Calculated properties

transition-state theory on ωB97M-V//r²SCAN+rVV10 with a CCSD(T) cluster correction predicts that the reaction O-Si(OMe)3* + H2O → O-Si(OH)(OMe)2* + MeOH (co-reactant's ligand exchange; following O-H* + Si(OMe)4 → O-Si(OMe)3* + MeOH; the grafted Si is bonded to one O of the surface) on amorphous SiO2 with 4.1 OH per nm² (1.45 nm² cell) (remark: r2SCAN+rVV10 missed its lab check on barriers; a higher saddle may lie on the way; one patch of a glass that a learned potential made) has a log₁₀ of the first-order rate constant for reaction from the adsorbed state, in s⁻¹, at 300 °C of 1.3 and a log₁₀ of the first-order rate constant for reaction from the adsorbed state, in s⁻¹, at 400 °C of 2.6.